fluorinated (-111) surface of monoclinic HfO2 with 18.3 F atoms per nm², surface Hf atom (bonded to 4 F and 4 O; 2.2 Å below the adsorbate-free surface's top heavy atom) beside intact adsorbed EtCOOH, adsorbate coverage of 0.76 per nm² / r2SCAN on r2SCAN+rVV10 geometries (remark: the surface is metastable, as it has a lower form; a bond of the surface opens) / ground-state q_Bader(Hf) 2.73 e / Bader charge of Hf with the core hole (hole charge included) 2.92 e